At the ωB97X-D3(BJ) (ωB97X-V for some structures) level, the gas-phase abstraction Ni(dmap)2 + CH3 → Ni(CH3N(CH2)CH2CH(CH3)O)(dmap) + CH4 (dmap: 1-dimethylamino-2-propoxide) (remark: spin-contaminated) shows a ΔS_rxn at 298 K and 1 bar of 18.4 J/(mol K) and a ZPE contribution to the enthalpy of reaction of -0.1 kJ/mol.